First-principles data

Crystal & Symmetry & Case & Functional & Remark & Result \\
\hline
indium zinc oxide (amorphous, 1 In per 5 Zn) & - & In atom (bonded to 4 O; to 5 O without the defect; 2.57 Å from the defect) at an O vacancy (charge 0; the missing O was bonded to 1 In and 3 Zn; nearest metals Zn at 1.7 Å, Zn at 1.9 Å, Zn at 2.0 Å, In at 2.6 Å and Zn at 3.1 Å) & r2SCAN meta-GGA & not checked against measurements; a learned potential made the glass; it may ionize in a larger cell; with the core hole its sign may differ & initial-state indium 1s core-electron binding energy minus its mean value in the film without defects 0.27 eV; initial-state In 1s core-level binding energy shift relative to the same atom in the defect-free structure 0.32 eV \\
solid Fe(C6H8P)(C5H5) (C6H8P has SMILES PCc1cc[cH-]c1) & - & molecular crystal, space group P21/c, 4 formula units per primitive cell & PBE0-D4//rev-vdW-DF2 & the same calculation in rev-vdW-DF2 missed its lab check on differences between like compounds; melting and decomposition are ignored; this method overstates metal-organics' vapor pressures, on average over tenfold & log10 of the vapor pressure in Pa at 25 °C 0.9; log10 of the vapor pressure in Pa at 75 °C 3.0; log10 of the vapor pressure in Pa at 125 °C 4.5; sublimation point at 1 Torr 326 K \\
SiH$_{3}$CH$_{3}$ adsorbed on CsCl-type RuSi(110), Ru/Si termination, Si precoverage 14.4 nm⁻² & - & slab cell with a surface area of 0.97 nm² & RPBE//rev-vdW-DF2 & the same calculation in rev-vdW-DF2 missed its lab check on clean surfaces & E$_{ad}$ (negative = bound) 0.13 eV \\
gas-phase dissociative ionization e⁻ + La(NH2)(NMe2)2 → La(NMe2)2⁺ + NH2 + 2 e⁻ & - & - & PBE0-D3(BJ)//ωB97X-D3(BJ) & not checked against measurements & thermodynamic energy threshold E$_{thr}$ at 0 K 8.46 eV \\
O interstitial near the amorphous Al$_{2}$O$_{3}$/amorphous In$_{3}$GaZn$_{2}$O$_{8}$ interface & - & 0.3 Å into the amorphous Al2O3 from interface 1, bonded to 3 Al at charge 0, bonded to 3 Al + 1 In at charge -2, Fermi level at the VBM of amorphous In3GaZn2O8, against O2 molecules & HISS & one site in one model; the defect moves or rebonds away from this site; not checked against measurements & E^f (q = 0) 0.99 eV \\
RhAl & Pm-3m & one Br atom captured by the Al monovacancy & r2SCAN+rVV10 on rescaled r2SCAN geometries & not checked against measurements; the small cell strains the interstitial, raising its energy & log10 of the vacancy-to-host-atom ratio at which half of the bromine is trapped at 100 °C -80.3; log10 of the vacancy-to-host-atom ratio at which half of the bromine is trapped at 400 °C -44.5; log10 of the vacancy-to-host-atom ratio at which half of the bromine is trapped at 800 °C -27.9 \\
bilayer of GaSe-type In2SSe (S-In-In-Se from the bottom) in AbbA CaaC stacking & - & atomic planes listed from the bottom, A/B/C for anions and a/b/c for cations & HSE06-D3(BJ) on r2SCAN+rVV10 geometries & not checked against measurements; sensitive to the layer spacing, which this method didn't relax & E − E(AbbA BccB) 1.66 meV per unit cell \\
interstitial H near the interface of SiO2 on relaxed Si0.5Ge0.5(001) & - & depth 8.6 Å in Si$_{0.5}$Ge$_{0.5}$ (interface 1), 2-fold Si coordination for q = +1, 1-fold for q = -1 & TASK & one site in one model; a metastable level in HSE06; the same calculation in HSE06 missed its lab check & E$_{t}$ − E$_{v}$ (+1/0), Si$_{0.5}$Ge$_{0.5}$ 0.49 eV; E$_{t}$ − E$_{v}$ (0/-1), Si$_{0.5}$Ge$_{0.5}$ 0.04 eV \\